| Crystal | Space group | System | Method | Result |
|---|---|---|---|---|
| C15 Co2Zr | - | without spin polarization | WC | electronic density of states near the Fermi level (within about 0.2 eV) 1.307 states/eV per atom |
| ordered In0.4Al0.6N | #166 | (0001) biaxial strain, ε = +2.4% | PET-OMAD-S (machine-learned potential) | cell volume per atom 10 Å3/atom |
| CdMgSSe | P3m1 | - | PBE | cell volume per atom 26 Å3/atom |
| MgCaTe2 | #156 | - | GLLB-SC | computed VBM–CBM gap 4.6 eV |